First-principles data

## tetragonal CaPdZnGe$_2$ (calcium palladium zinc germanide) (space group No. 119)
r²SCAN results
real permittivity ε′ at 633 nm: 1.4
imaginary part of the relative permittivity at 633 nm: 15